compound & method & minimum adsorbate–surface C–Rh distance [Å] & longest carbon-carbon bond length in the adsorbate [Å] \\
\hline
adsorbed CHCCHCHCHC on Rh(211) & rev-vdW-DF2 & 1.98 & 1.45 \\